DFT results

DFT (r2SCAN) predicts that SrAuZn11 (C2/m) has a density of states at the Fermi level of 0.33 per eV per atom.
r²SCAN+U gives monoclinic Co1 O7 P2 (P21/c) a depth of the opposite-spin VBM below the overall VBM of 0.13 eV and a conduction band edge splitting ΔEc between spin channels of 0.08 eV.
DFT (r2SCAN) predicts that monoclinic samarium(III) oxide (C2/m) has an electron DOS effective mass of 1.3 m0, a Nc at 300 K of 3.6e+19 cm^-3, a spacing of the two lowest CBs of 0.69 eV, a hole effective mass mp* of 4.6 m0, a m*_DOS,h of 9.5 m0 and a Nv at 300 K of 7.3e+20 cm^-3.
DFT (r2SCAN) gives LaAu3Zn9 (C2/m) a ħω_p of 4.48 eV, a root mean square (RMS) electron velocity on the Fermi surface of 5.63 ×10⁵ m/s, a ρ0 × λ of 15.2 ×10⁻¹⁶ Ω m², a min. plasma freq. of 4.08 eV, a max. plasma freq. of 5.15 eV and a ρ0λ along the best axis of 12.8 ×10⁻¹⁶ Ω m².
DFT (r2SCAN) predicts that tetragonal Ga1 Pd5 Te1 (P4/mmm) has a Te 5s PDOS per atom integrated over occupied states of 1.7, a normalized first moment of the occupied Te 5s projected density of states about EF of -13.07 eV, a Te 5p PDOS per atom integrated over occupied states of 4.1 and a normalized first moment of the occupied Te 5p projected density of states about EF of -4.99 eV.
DFT (r2SCAN) gives trigonal Al1 Ni6 Sc2 (P-3m1) an absolute value of eQV_zz/h at the nickel nucleus of 10.7 MHz, a maximum nickel nuclear quadrupole resonance (NQR) frequency of 5.34 MHz, an Al-site Vzz of -2.13 ×10²¹ V/m², an aluminum electric field gradient (EFG) asymmetry parameter of 0.00, an absolute value of eQV_zz/h at the aluminum nucleus of 7.56 MHz and a maximum aluminum nuclear quadrupole resonance (NQR) frequency of 2.27 MHz.
DFT (r2SCAN) gives monoclinic Fe1 Mn2 Pd8 (C2/m) a density of states at the Fermi level of 0.44 per eV per atom.
r²SCAN shifted to the HSE06 gap gives CaIn2O4 (Pnma) a refractive index for 589 nm light polarised parallel to the a-axis of 2.00, a refractive index at 589 nm for light polarized along b of 2.03 and a refractive index nc at 589 nm of 2.02.
DFT (r2SCAN) predicts that Sm2InGe2 (P4/mbm) has an absolute value of eQV_zz/h at the germanium nucleus of 53.2 MHz and a maximum germanium nuclear quadrupole resonance (NQR) frequency of 8.86 MHz.
DFT (r2SCAN) predicts that tetragonal As1 Co1 La1 N1 (P4/nmm) has a L* value of 65, a CIELAB a* of -3, a CIELAB yellow-blue coordinate b* of -3 and a C*ab of 4.
DFT (r2SCAN) predicts that trigonal Ba3 Bi2 O9 Te1 (P-3c1) has a Te 5s PDOS per atom integrated over occupied states of 0.7, a normalized first moment of the occupied Te 5s projected density of states about the VBM of -9.63 eV, a Te 5p PDOS per atom integrated over occupied states of 1.3, a normalized first moment of the occupied Te 5p projected density of states about the VBM of -5.57 eV, an O 2p PDOS per atom integrated over occupied states of 5.2 and a normalized first moment of the occupied O 2p projected density of states about the VBM of -2.61 eV.
r²SCAN+rVV10 gives monoclinic silver(I) fluorosulfate (C2/m) a mean Ag Bader volume of 20.2 Å3, a mean S Bader volume of 3.6 Å3, a mean O Bader volume of 14.9 Å3 and a mean F Bader volume of 13.1 Å3.
DFT (r2SCAN) gives rhombohedral Pt2 Sc2 Zn15 (R-3m) a R at λ = 450 nm of 49 %, a R at λ = 550 nm of 56 %, a R at λ = 633 nm of 60 % and a R at λ = 650 nm of 62 %.
DFT (r2SCAN) gives orthorhombic As3 S1 Sn4 (Amm2) a total DOS at the Fermi energy calculated with SOC of 0.37 per eV per atom.
DFT (r2SCAN) predicts that Ca2MgN (R-3m) has a small-sphere absorption in water over the 400–700 nm range of 46 μm²/μm³ and a small-sphere absorption in water over the 700–1350 nm range of 4.0 μm²/μm³.
DFT (r2SCAN) predicts that orthorhombic Li1 Pa1 S4 Ti1 (Imma) has a Js of 0.15 T and a spin polarisation P(EF) of 100 %.
hybrid DFT (HSE06) gives monoclinic As2 Ni5 O12 (C2) a largest sphere-integrated Ni moment magnitude of 1.72 Bohr magnetons and a largest sphere-integrated O moment magnitude of 0.35 Bohr magnetons.
r²SCAN+rVV10 gives Tl2PuSbTe4 (P2/m) a formation energy of -0.63 eV atom⁻¹.
r²SCAN+rVV10 predicts that tetragonal S3 Sn1 Tl4 (P4/ncc) has an electron DOS effective mass of 0.35 m0, a Nc at 300 K of 5.2e+18 cm^-3, a spacing of the two lowest CBs of 0.00 eV, a hole effective mass mp* of 0.52 m0, a m*_DOS,h of 0.56 m0 and a Nv at 300 K of 1e+19 cm^-3.
DFT (r2SCAN) gives hexagonal As7 Ni12 Pr2 (P-6) an As 4p PDOS per atom integrated over occupied states of 3.8 and a normalized first moment of the occupied As 4p projected density of states about EF of -4.84 eV.
DFT (r2SCAN) predicts that tetragonal Ge1 Ir1 La1 N1 (P4/nmm) has a formation energy of -1.03 eV atom⁻¹.
DFT (r2SCAN) predicts that hexagonal Al3 Pd2 Zn1 Zr3 (P-62m) has a mean Zr Bader volume of 14.9 Å3, a mean Pd Bader volume of 24.9 Å3, a mean Zn Bader volume of 21.8 Å3 and a mean Al Bader volume of 14.1 Å3.
DFT (r2SCAN) predicts that rhombohedral Ag1 In8 Pt6 (R-3) has a cell volume per atom of 20.0 A^3/atom.
DFT (r2SCAN) gives tetragonal Ba1 In3 La2 (P4/mmm) an absorptive part of the interband relative permittivity at 0.5 eV of 23, an absorptive part of the interband relative permittivity at 0.75 eV of 39, an absorptive part of the interband relative permittivity at 1 eV of 37, an absorptive part of the interband relative permittivity at 1.25 eV of 33, an absorptive part of the interband relative permittivity at 1.5 eV of 28 and an absorptive part of the interband relative permittivity at 2 eV of 22.